Calculated properties

| Crystal | Symmetry | System | expt. | Method | Remark | Result |
|---|---|---|---|---|---|---|
| In4GaBAs6 | Pm | - | - | r²SCAN | - | reflectivity at 589 nm 37.24 %; real refractive index (589 nm) 3.859; absorption index k at 589 nm 0.992; real refractive index (193 nm) 1.273; absorption index k at 193 nm 2.529 |
| MgSiO3 post-perovskite | Cmcm | - | MgSiO3 (enstatite, Pbca): band gap = 8.8 eV (300 K, normal-incidence specular reflectance) | HSE06 | - | computed bandgap 7.10 eV |
| Ru2HoGe2 | I4/mmm | (100)-oriented surface, 4.2 Å film | - | PBEsol | - | computed bandgap 0.00 eV |
| Cr6Ti7 | R-3m | (10-11)-oriented surface, 4.1 Å film | - | r²SCAN | - | DOS within ~0.2 eV of EF 1.478 states/eV per atom |
| cubic barium disilicide | - | point defect Sr_{Ba}, 1 in 8 | - | SCAN | doubtful: it includes the strain energy of another functional's geometry | substitutional energy 0.05 eV |
| PtY2As2 | P63mc | - | - | HSE06 | - | computed bandgap 0.00 eV |
| BiAgSrBa | F-43m | - | - | PET-OMat-S (machine-learned potential) | - | lowest optical phonon frequency at Γ (imaginary shown as negative) 52.32 cm-1 |
| K2VBr6 | Fm-3m | (111) surface, 5.9 Å film | - | PET-OMat-S (machine-learned potential) | - | surface energy 0.03 J/m2 |
| SnWS4 | P-3m1 | point defect Se_{S} (site 3 of 4), 1 in 24 | - | r²SCAN+D3(BJ) | - | substitutional energy 0.34 eV |
| Cd6K3Rb3As5P | P31m | - | - | HSE06 | - | enthalpy of formation -0.46 eV atom⁻¹ |
| ordered W0.5Mo0.5STe | P21/m | point defect Sb_{Mo}, 1 in 4 | - | SCAN | - | DOS within ~0.4 eV of EF 0.347 states/eV per atom |
| AuLaBaTe3 | Cmcm | point defect La_{Au}^{0}, 36-atom cell | - | PBEsol | doubtful: the moment doesn't fit the electron count, so bands are partly filled on this k-mesh | computed widest DOS gap near the Fermi level EF 0.735 eV; computed highest occupied to lowest unoccupied eigenvalue gap 0.000 eV |
| Al2Ge2O7 | P21/m | point defect V_{Ge}^{0} (site 1 of 2), 44-atom cell | - | r²SCAN+rVV10 | - | total spin moment per cell 2 Bohr magnetons; max. atomic spin moment ms 0.761 Bohr magnetons |
| ordered Pb4Se2.5S0.5 | C2/m | - | - | r²SCAN | - | DOS within ~0.4 eV of EF 0.360 states/eV per atom; formation energy referenced to the R-3m phases of Pb4S3 and Pb4Se3 0.119 meV/atom |
| Ge2Si3C5 | Imm2 | - | - | SCAN+rVV10 | - | DOS within ~0.4 eV of EF 0.119 states/eV per atom |
| Al2Ni2Sc | P4/nmm | (100)-oriented surface, 5.7 Å film | - | PBEsol | - | surface energy 1.82 J/m2 |